Computed values

At the r²SCAN+D3(BJ) level, SbSe2 (space group C2/m) shows a lattice parameter along the a axis of 16.30 Å, a cell parameter along the b axis of 4.057 Å, a cell length c of 12.17 Å, a crystallographic density Dx of 5.670 g/cm3, a mean NN distance of 2.523 Å and a conventional-cell β of 125.5 °. In the lab, BiS (phase not stated) shows a density of 7.7 g/cm³. At the r²SCAN+D3(BJ) level, BiS (space group P-3m1) shows a lattice parameter along the a axis of 4.094 Å, a cell length c of 22.78 Å, a crystallographic density Dx of 7.264 g/cm3 and a mean NN distance of 2.821 Å.